SevenNet-0 (machine-learned potential) run on W2NbTa in Pmmm, orthorhombic, +1.5% biaxial strain parallel to (001) finished: energy relative to the unstrained cell = 5.163 meV/atom, mean in-plane stress, positive in tension = 3.177 GPa
MEAM (force field) run on Ni6Fe6CoMn3 in I4mm, tetragonal, uniaxially strained by +1.5% along [001] finished: energy relative to the unstrained cell = 1.014 meV/atom, uniaxial stress, positive in tension = 1.907 GPa